DFT results

compound	system	method	remark	reaction energy from the separated reactants to the adsorbed products [eV]
bare TiN(100)	reaction MoO2Cl2 → MoO2Cl* + Cl* at a full inhibitor layer of HCOOH (bound by HCOOH → CHO2* + ½ H2; 5.6 per nm²), less one molecule per cell,, 1.78 nm² cell	optB88-vdW//r2SCAN+rVV10	not checked against measurements	-1.96